1. LaCoGe2 (R-3m), element: Co: r²SCAN average screening-induced shift of the cobalt 2p3/2 level -0.29 eV